1. α-cristobalite SiO2(101) with 4.9 single silanols per nm², etch step (*NH)(*O)2SiF + HF(g) + NH3(g) → (*NH)(*O)SiF2 + *OH + NH3(g) (HF breaking the Si-O back bond, with NH3 as the proton's relay; NH in place of one of the site's O neighbours), 1.63 nm² cell: rev-vdW-DF2//r²SCAN+rVV10 (remark: not checked against measurements; a lower adsorbed state, with the proton already passed, may exist) co-adsorption energy of both molecules before reaction (negative if bound) -1.46 eV